According to r²SCAN, Zn2Ni5Sb [Cmmm, #65] has an avg. imaginary dielectric constant from band-to-band transitions (800–2500 nm) of 50.6, a mean absorption cross section per unit volume of a small sphere in water at wavelengths from 700 to 1350 nm of 4.7 μm² per μm³ and a mean absorption cross section per unit volume of a small sphere in water at wavelengths from 400 to 700 nm of 22.2 μm² per μm³.
At the r²SCAN with the gap of HSE06, with independent particles level, olivine-type Mg2SiSe4 shows a largest principal refractive index at 532 nm of 2.58.
According to r²SCANh, V6Fe4Mg3O24 [P-1, #2] has a formation energy from the elements of -2.45 eV/atom.
According to r²SCAN, Zn5Nd6 [Immm, #71] has a formation energy from the elements of -0.26 eV/atom.